First-principles data

At the TM level, a thin film exposing the (010) face of VRh5 (roughly 11 angstroms thick) shows a density of states within about 0.2 eV of the Fermi level of 1.005 states/eV per atom.
According to HSE06, the (100) surface of Cu2Zn3 [Fdd2] (4.3 Å film) (remark: doubtful) has a density of states within about 0.2 eV of the Fermi level of 0.256 states/eV per atom.
At the B3PW91 level, Mg2CdHgTe2Se2 [P1] (remark: doubtful: it includes the strain energy of another functional's geometry) shows an energy of mixing from Mg2CdHgTe4 and Mg2CdHgSe4 in the I-4 structure of 7.690 meV/atom.
At the r²SCAN+rVV10 level, an antimony atom occupying a lead lattice site (SbPb) (site 2 of 2) in lead zirconate titanate 50/50 [R3m] (1 out of 8) shows a net spin moment of the cell of 1 μB and a largest spin moment on one atom of 0.180 μB.
According to TM, a neutral bismuth antisite on the tellurium site (BiTe) (site 1 of 2) in Y4BiTe3 [I4/mmm] (supercell of 40 atoms) (remark: doubtful: the average over energy may be far from the value at the Fermi level itself, and can even change the other way) has a density of states within about 0.4 eV of the Fermi level of 0.504 states/eV per atom.
According to HSE06, a neutral arsenic interstitial (As_{i}) in In4Ga4As3Sb5 [Pmm2] (relative to the pure elements, supercell of 32 atoms) (remark: doubtful: it includes the strain energy of another functional's geometry) has a formation energy of 2.43 eV.
According to HISS+SOC, a sheet of β-As2Te3 [R-3m] (3 layers) has an electron affinity of 4.37 eV.
At the r2SCAN level, a neutral vacant carbon site (Va_{C}) in NbV2C2 [R-3m] (supercell of 35 atoms) shows a mean outward shift of the defect site's first shell of neighbours of 0.067 Å and a largest shift of a host atom of 0.097 Å.
According to r2SCAN, an arsenic atom occupying a tin lattice site (AsSn) in Cu4SnSb [F-43m] (1 out of 4) has a substitution energy of 0.28 eV.
According to r²SCAN+rVV10, Fe2Co [P-3m1] has a magnetic moment of 2.41 μB/atom.
At the MS1 level, a (001)-oriented Mg2GeSi2O8 surface [C2/m] (thickness t = 22.9 Å) (remark: doubtful: it includes the strain energy of another functional's geometry) shows a surface energy of 1.59 J/m2.
According to r2SCAN, a sulfur atom occupying a tellurium lattice site (STe) in AgAuTe [C2/m] (25% S doping) has a density of states within about 0.4 eV of the Fermi level of 0.116 states/eV per atom.